Calculated properties

| formula | space group | system | method | remark | result |
|---|---|---|---|---|---|
| ordered SnS0.5Se0.5 | No. 141 | - | DFT-PBEsol | - | formation energy -0.45 eV per atom |
| LiGaTe2 | P-4m2 | - | rSCAN | - | volume 29.7 Å³ per atom |
| HfIrCu | Cmcm | -2.25% biaxial strain in the (010) plane | DFT-r2SCAN | without LO-TO splitting | highest zone-center phonon 258 cm⁻¹ |
| scandium sulfide Sc2S | No. 129 | under biaxial strain of -0.75% in the (100) plane | DFT-r2SCAN | without LO-TO splitting | highest zone-center phonon 353 cm⁻¹ |
| FeGa intermetallic | No. 191 | - | TM | - | density of states within about 0.2 eV of the Fermi level 0.483 states/eV per atom; spin polarisation near the Fermi level -27.00 %; largest spin moment on one atom 1.924 μB |
| YNi4Ga | Cmmm | - | DFT-PBEsol | without LO-TO splitting | highest zone-center phonon 321 cm⁻¹ |
| Cu3RhAl4 intermetallic | No. 65 | - | PET-OMat-S (machine-learned potential) | - | formation energy -0.44 eV per atom |
| YHfPdCu intermetallic | No. 216 | - | HISS | - | density of states within about 0.2 eV of the Fermi level 0.465 states/eV per atom; mean Fermi velocity 5.054 10⁵ m/s |
| ordered Cd2Ta0.5Nb0.5N3 | No. 5 | - | DFT-PBEsol | - | shear modulus (Hill average) 33.09 GPa; Young's modulus (Hill average) 91.40 GPa; Poisson's ratio (Hill average) 0.381; longitudinal speed of sound in a polycrystal 4.737 km/s; transverse speed of sound in a polycrystal 2.077 km/s |
| InNbO4 | F-43m | - | BEEF-vdW | - | formation energy -2.15 eV per atom |
| Na2CsBN2 | No. 139 | - | DFT-PBEsol | - | bulk modulus 44 GPa |
| ordered ScTe0.5S0.5 | No. 160 | under biaxial strain of +1% in the (11-20) plane | PET-OMat-S (machine-learned potential) | without LO-TO splitting | highest zone-center phonon 320 cm⁻¹ |